Calculated properties

According to r2SCAN meta-GGA, Ga3Al2N5 in #4 has a heat of formation of -1.0 eV atom⁻¹.

At the HSE06 hybrid DFT level, SbB2O3F3 in #5 shows a calculated band-gap energy of 6.3 eV.

According to r2SCAN+rVV10, GeV4S8 in F-43m (remark: the magnetic order is undecided) has a net spin moment of 0.0 μB per atom.

According to r2SCAN meta-GGA, the (105) surface of SmGdCrNiSi4 in Pmmn has a surface energy σ of 1.4 J/m2.

At the r2SCAN+rVV10 level, Si3PCl in Pca21 shows a calculated band-gap energy of 1.9 eV.

According to r2SCAN meta-GGA, SrPtH3 in #221 has a net spin moment of 0.0 μB per atom.

According to r2SCAN+U+rVV10, CuCoSc2O5 in #156 (remark: the magnetic order is undecided) has a largest atom-resolved magnetic moment of 1.72 μB and a spontaneous magnetization of 0.00 T.

According to r2SCAN+U+rVV10, cobaltic oxide in #119 has a shear modulus of 20 GPa and an elastic modulus of 56 GPa.

According to r2SCAN meta-GGA, Rb2Au3In in #51 has a net spin moment of 0.0 μB per atom.

At the r2SCAN meta-GGA level, Ba2Ir2S5 in P3 shows a largest atom-resolved magnetic moment of 0.12 μB, a spontaneous magnetization of 0.01 T, a magnitude of the spin polarization at the Fermi level of 33 % and an E(lowest non-FM order) − E(FM) of 9 meV per magnetic atom.

According to r2SCAN+U+rVV10, Hg2MnF6 in #14 has a largest atom-resolved magnetic moment of 4.26 μB, a spontaneous magnetization of 0.00 T and an E(lowest non-FM order) − E(FM) of -2 meV per magnetic atom.

At the HSE06 hybrid DFT level, BiGaO3 in #161 shows a calculated minimum direct band gap of 4.38 eV.

At the r2SCAN meta-GGA level, NaGaCr4S8 in F-43m shows a ρ_calc of 3.50 g/cc, an E_compound − E_competing phases of 25 meV per atom and a cohesive energy (E_coh) of 4.01 eV atom⁻¹.

At the r2SCAN meta-GGA level, CoCu7 in #225 shows a cell volume per atom of 12 Å3/atom.

At the r2SCAN meta-GGA level, CuV12O30 in #12 shows a cell volume per atom of 13 Å3/atom.

According to DFT (PBEsol), Ti5MoSn2 in P-4m2 has a net spin moment of 0.0 μB per atom.

According to r2SCAN+U, CoScZrO5 in #2 has a heat of formation of -3.0 eV atom⁻¹.

According to r2SCAN+rVV10, Zr2As2Te in #166 has a heat of formation of -1.1 eV atom⁻¹.

According to r2SCAN meta-GGA, Ti4Mn2O in #227 has a net spin moment of 0.3 μB per atom.

According to r2SCAN+rVV10, TaNb3V2Se16S2 in Pm has a cell volume per atom of 21 Å3/atom.

According to r2SCAN meta-GGA, Y11VB18O3 in #156 has a heat of formation of -1.1 eV atom⁻¹.

At the HSE06 hybrid DFT level, CmOI in #59 shows a calculated band-gap energy of 3.8 eV.

At the r2SCANh level, Be4Ga2Ge3SiN10 in #4 shows a calculated band-gap energy of 4.7 eV.

According to r2SCAN meta-GGA, HfZrTi2Mn8 in #160 has a cell volume per atom of 15 Å3/atom.

According to DD-RSH-CAM with spin-orbit coupling, BaCl2 in I41/amd has an offset of the lowest direct gap above the band gap calculated with DD-RSH-CAM of 0.00 eV.

At the r2SCAN meta-GGA level, CaRuSiSe5 in #4 shows a net spin moment of 0.0 μB per atom.

According to r2SCAN+U, Cu3NiO6 in #146 has a cell volume per atom of 9 Å3/atom.

At the r2SCAN meta-GGA level, LuZrO3F in #7 shows a heat of formation of -3.9 eV atom⁻¹.

At the r2SCAN+rVV10 level, YTaF8 in P422 shows a net spin moment of 0.0 μB per atom.

At the r2SCAN meta-GGA level, MgVN2 in #194 (non-spin-polarized) shows a ρ_calc of 4.75 g/cc, a cohesive energy (E_coh) of 5.11 eV atom⁻¹ and a total density of states (TDOS) at EF of 0.768 per eV per atom.

According to HSE06 hybrid DFT, K6PbMgSc4S12 in #2 has a calculated band-gap energy of 1.4 eV.

Experiment gives CdTe (phase not stated) a band gap of 1.5 eV (rounded value). At the HSE06+D3 level, cadmium telluride in #61 shows a calculated band-gap energy of 1.8 eV.